DFT results

The (40-1) surface of Ge2SeS3 in Cm (ending in S over S, from the bulk band edges) was studied in r²SCAN+rVV10, where its ionization potential equals 6.60 eV.
Within HSE06, the (001) surface of LiHSeO3 in P212121 (ending in O over H, from the bulk band edges) is found to have an ionization potential of 7.34 eV.
The (100) facet of Ti4Sr3BaO12 in P4/mmm (BaSr3O4-terminated, with Ti4O8 beneath, from the bulk band edges) was studied in HSE06, where its ionization potential equals 4.21 eV.
Within HSE06, the (110) facet of NiSi64 in P-43m (terminated by 16 Si, with 16 Si and 16 Si beneath, from the bulk band edges) is found to have an ionization potential of 5.54 eV.
The (10-11) facet of Ni4MgO8 in R-3m (terminated by 2 O, with 2 Ni beneath, from the bulk band edges) was studied in r²SCAN+U, where its ionization potential equals 7.75 eV.
Within r²SCAN, the (210) facet of pyrite-type GeN2 in Pa-3 (terminated by a half-occupied layer of N, with a half-occupied layer of Ge, a half-occupied layer of N and N beneath, from the bulk band edges) is found to have an ionization potential of 5.88 eV.
Within r²SCAN, the (101) surface of beta-SnF2 in P212121 (ending in Sn over F, from the bulk band edges) is found to have an ionization potential of 5.90 eV.
Within r²SCAN, the (-112) facet of AgBiFe2O8 in P1 (Bi-terminated, with O beneath, from the bulk band edges) is found to have an ionization potential of 5.29 eV.
Within HSE06, the (110) facet of rock-salt CaTe (CaTe-terminated, with CaTe beneath, from the bulk band edges) is found to have an ionization potential of 5.00 eV.
Within HSE06, the (11-20) facet of phase II CsNO3 (terminated by O (out of 3 O), with O, CsN (out of Cs3N3O2), a half-occupied layer of O and 2 O beneath, from the bulk band edges) is found to have an ionization potential of 7.14 eV.
Within r²SCAN+rVV10, the (101) facet of InAgTeSe in I212121 (Te-terminated, with In beneath, from the bulk band edges) is found to have an ionization potential of 5.37 eV.
The (11-20) facet of AgC2N3 in P3121 (N-terminated, with 2 C, 2 N, N, 2 Ag (out of Ag3C2N4) and 2 C beneath, from the bulk band edges) was studied in r²SCAN+rVV10, where its ionization potential equals 6.81 eV.
The (010) surface of BaSbO2Cl in Cmcm (ending in half a plane of Cl over Ba, from the bulk band edges) was studied in HSE06, where its ionization potential equals 6.35 eV.
Within r²SCAN+rVV10, the (10-11) surface of NaDySe2 in R-3m (ending in half a plane of Na over Se, from the bulk band edges) (remark: 4f levels left out) is found to have an ionization potential of 5.22 eV.
Within HSE06, the (101) facet of CdHgMg2Se4 in I-42m (terminated by a half-occupied layer of Hg, with Se beneath, from the bulk band edges) is found to have an ionization potential of 6.53 eV.
Within HSE06, the (101) facet of SnZnAsP in I212121 (terminated by a half-occupied layer of P, with Zn beneath, from the bulk band edges) is found to have an ionization potential of 5.09 eV.